Simulation summary

## Fm-3m Tl2PtCl6(100) on P63/mmc BaNiO3(11-20)
r2SCAN+rVV10 results
work of separation per unit area: 0.352 J m⁻²
shortest interatomic distance across the interface: 2.48 Å
interface dipole (ID): 0.240 eV

## Ru (10-11)–ML arsenene interface
r2SCAN+rVV10 with HSE06 band edges results
remark: the sheet didn't stay whole; this method failed a lab check: a barrier's change between two contacts, against spectra
electron Schottky barrier: 0.973 eV
hole Schottky barrier: 1.13 eV

## MgTe/CdTe on CdTe(110)
HSE06 with spin–orbit coupling results
conduction-band offset (CdTe minus MgTe): -0.955 eV
valence-band offset (MgTe minus CdTe): -0.670 eV
calculated bandgap of MgTe: 2.89 eV
calculated bandgap of CdTe: 1.27 eV

## cubic VFe2Si (Fm-3m)
r2SCAN results
E_f: -0.36 eV/atom